{"formula": "B1 ZrN", "xc": "LDA", "formation energy per atom [eV per atom]": -2.19, "measured": "formation enthalpy -87 kcal/mol (298 K)"}
{"formula": "Sr2PbGeO6", "sg": "P4/mmm", "xc": "PBEsol", "remark": "doubtful", "N(E) within ~0.2 eV of E_F [states/eV per atom]": 0.068}
{"formula": "HfZr3O8", "sg": "Pm", "case": "(001) biaxial strain, ε = -1.2%", "xc": "LDA", "remark": "doubtful", "electron band mass [m_0]": 1.88}
{"formula": "Y2SSe2", "sg": "P-6m2", "xc": "SCAN", "electron band mass [m_0]": 0.81}
{"formula": "Mo2S2SeTe", "sg": "P3m1", "case": "(0001) biaxial strain, ε = -0.5%", "xc": "LDA", "remark": "without LO-TO splitting", "top zone-centre optical mode [cm^-1]": 441}
{"formula": "Sc2AlN3", "sg": "P-3m1", "case": "P3m1 ordering, 33% unlike pairs", "xc": "r2SCAN", "total energy with respect to the P-3m1 configuration with 33% unlike-atom pairs [meV per atom]": 0.218}
{"formula": "PbSb", "sg": "Fm-3m", "case": "keeping the PbBi lattice", "xc": "PBE", "bulk modulus B_0 [GPa]": 29}
{"formula": "YSc2Ga2N5", "sg": "R3m", "xc": "MACE-MPA-0 (machine-learned potential)", "bulk modulus B_0 [GPa]": 179}
{"formula": "rock-salt AgCl", "sg": "Fm-3m", "xc": "TASK", "directionally averaged hole effective mass (harmonic mean) [m_0]": 0.631}
{"formula": "MnAgBr2", "sg": "R3m", "xc": "PBE", "V/N [Å³ per atom]": 25.3}
{"formula": "Sc3In2N5", "sg": "I4/mmm", "case": "+2.25% uniaxial strain along [001]", "xc": "PBE", "electron band mass [m_0]": 0.30}
{"formula": "ScAlN2", "sg": "Cm", "xc": "LDA", "average distance from the Al site to its 4 nearest neighbors [angstrom]": 1.987}